crystal, case, method, remark, result
InGaZnO4 (amorphous), "O atom (bonded to 2 In, 1 Ga and 1 Zn at 1.93 to 2.25 Å), no defects, quench #4", LAK on r2SCAN geometries, such values missed their lab check; a learned potential made the glass, NQCC C_Q for ¹⁷O 2.15 MHz
α-cristobalite SiO2(101) surface with 4.9 single silanol groups per nm², "band of the symmetric C-H stretch of CH3 bonded to O (2 modes per cell) at the reacting site after the step O-H* + Si(nPr)(OMe)3 → O-Si(nPr)(OMe)2* + MeOH, lateral cell size 1.6 nm²", PBEsol, not checked against measurements; the product may have lower forms, "integrated IR absorption intensity per cell, polarised along the surface normal 58 km/mol"
"ZnEt2 adsorbed on hydroxylated monoclinic HfO2(-111), with 2.3 terminal OH and 2.3 bridging OH per nm²", associative (non-dissociative) adsorption at 0.76 nm⁻², r2SCAN+rVV10, -, net Bader charge of the adsorbate 0.05 e; adsorption-induced vacuum level shift -0.19 eV